Task: estimate the r2SCAN result for Fe4 Rh1 (C2/m).
Answer: enthalpy of formation -0.08 eV/atom

Task: estimate the r2SCAN result for CoPd2Au (R-3m).
Answer: enthalpy of formation 0.01 eV/atom

Q: What does r2SCAN+rVV10 give for Cl1 F1 H2 Rb4 (P2/m)?
A: The enthalpy of formation is -1.40 eV/atom.

Task: estimate the r2SCAN result for F12 Pb1 Rb6 (R-3).
Answer: enthalpy of formation -2.43 eV/atom

Q: What does r2SCAN give for Al1 Ca1 Y1 (P6_3/mmc)?
A: The enthalpy of formation is -0.28 eV/atom.

Q: What does r2SCAN give for Pd1 Y2 Zn1 (Fm-3m)?
A: The enthalpy of formation is -0.62 eV/atom.

Task: estimate the r2SCAN+rVV10 result for Cl9 Cs3 Hg1 Mg2 (P-3m1).
Answer: enthalpy of formation -2.05 eV/atom

Q: What does r2SCAN give for Pt1 Rh2 Ru1 (I4/mmm)?
A: The enthalpy of formation is -0.01 eV/atom.